Simulation summary

At the PET-OMat-S (machine-learned potential) level, CdAg₂GeS₂Te₂ in Fmm2 (remark: without LO-TO splitting) shows a highest-frequency Γ mode without LO–TO splitting of 300 cm⁻¹.
At the GFN1-xTB (tight binding) level, white tin (Sn) (remark: without LO-TO splitting) shows a highest-frequency Γ mode without LO–TO splitting of 207 cm⁻¹. In the lab, it shows a highest zone-centre phonon of 132.5 cm⁻¹ (β-Sn, Γ5 mode, neutron scattering).